DFT results

When K2NaLiO2 (space group Ibam) is calculated with r2SCAN meta-GGA, the EFG Vzz (O) is 1.18 ×10²¹ V/m², the O quadrupolar asymmetry parameter ηQ is 0.50, the O quadrupolar coupling magnitude is 0.729 MHz and the highest O NQR frequency is 0.209 MHz. When AgZrVO5 (space group C2/c) is calculated with r2SCAN meta-GGA, the EFG Vzz (V) is 0.56 ×10²¹ V/m², the V quadrupolar asymmetry parameter ηQ is 0.18, the V quadrupolar coupling magnitude is 0.707 MHz and the highest V NQR frequency is 0.151 MHz.